DFT results

Task: estimate the RPBE result for one Ag adatom on pseudomorphic 2 ML Ag/W(110) (remark: not checked against measurements; a lower route may have been missed; probably depends on the cell's size; the added element's arrangement is assumed).
Answer: surface migration energy by the hopping mechanism, easiest direction 0.122 eV

Task: estimate the r2SCAN+rVV10 result for a lone Mo adatom on Mo(110) strained biaxially by +3% (remark: not checked against measurements).
Answer: surface migration energy by the hopping mechanism, easiest direction 0.604 eV

Task: estimate the HSE06//r2SCAN+rVV10 result for a single Mg adatom on Si(111), with one CH3 on each top Si atom (remark: the same calculation in r2SCAN+rVV10 missed its lab check on barriers).
Answer: surface migration energy by the hopping mechanism, easiest direction 0.000 eV

Q: What does r2SCAN+rVV10 give for a lone Ti adatom on Ti(0001) strained biaxially by −1.5% (remark: not checked against measurements)?
A: The surface migration energy by the hopping mechanism, easiest direction is 0.251 eV.

Q: What does r2SCAN+rVV10 give for a single Co adatom on bare CoSi2(111), ending in a Si-Co-Si trilayer (remark: this method missed its lab check on barriers)?
A: The surface migration energy by the hopping mechanism, easiest direction is 1.720 eV.

Task: estimate the RPBE result for a single Co adatom on Co(0001) with a 3:1 Co:Sn mixed surface layer (remark: not checked against measurements; the added element's arrangement is assumed).
Answer: surface migration energy by the hopping mechanism, easiest direction 0.604 eV and activation energy for adatom exchange with a surface atom 1.167 eV

Task: estimate the RPBE result for a N adatom on bare ZrN(100) (remark: the same calculation in r2SCAN+rVV10 missed its lab check on barriers; the program warned about an electronic state).
Answer: surface migration energy by the hopping mechanism, easiest direction 0.581 eV

Q: What does RPBE give for a single O adatom on Cu(100) (remark: the same calculation in r2SCAN+rVV10 missed its lab check on barriers)?
A: The surface migration energy by the hopping mechanism, easiest direction is 0.643 eV.

Task: estimate the r2SCAN+rVV10 result for a single W adatom on one layer of pseudomorphic Ag on Ru(0001) (remark: not checked against measurements; the adatom is metastable, as it's lower once it enters or rearranges the surface; the added element's arrangement is assumed).
Answer: surface migration energy by the hopping mechanism, easiest direction 0.025 eV

Task: estimate the r2SCAN+rVV10 result for a P monomer on Ni(111) (remark: this method missed its lab check on barriers).
Answer: surface migration energy by the hopping mechanism, easiest direction 0.194 eV

Q: What does r2SCAN+rVV10 in VASP give for a lone chlorine adatom on the graphene surface (remark: this method missed its lab check on barriers)?
A: The surface migration energy by the hopping mechanism, easiest direction is 0.012 eV.

Task: estimate the RPBE result for a single Ta adatom on bare β-Mo2N(001) (remark: the same calculation in r2SCAN+rVV10 missed its lab check on barriers; the adatom is metastable, as it's lower once it enters or rearranges the surface).
Answer: surface migration energy by the hopping mechanism, easiest direction 0.897 eV

Q: What does rev-vdW-DF2 give for Fe_1 on monolayer MoS₂ (remark: the same calculation in r2SCAN+rVV10 missed its lab check on barriers)?
A: The surface migration energy by the hopping mechanism, easiest direction is 0.771 eV.

Q: What does PBEsol give for a single Cu adatom on Ta(110) with 0.25 ML Pb substituted into the top layer (remark: not checked against measurements; the added element's arrangement is assumed)?
A: The surface migration energy by the hopping mechanism, easiest direction is 0.873 eV and the activation energy for adatom exchange with a surface atom is 0.845 eV.

Task: estimate the PBEsol result for a Ru monomer on Nb(100) (remark: the same calculation in r2SCAN+rVV10 missed its lab check on barriers).
Answer: surface migration energy by the hopping mechanism, easiest direction 1.449 eV and activation energy for adatom exchange with a surface atom 1.677 eV

Task: estimate the r2SCAN+rVV10 result for a single Cu adatom on bare α-quartz SiO2(0001), closed by siloxane bridges (remark: this method missed its lab check on barriers).
Answer: surface migration energy by the hopping mechanism, easiest direction 0.092 eV and hopping diffusion barrier along the second easiest direction 0.095 eV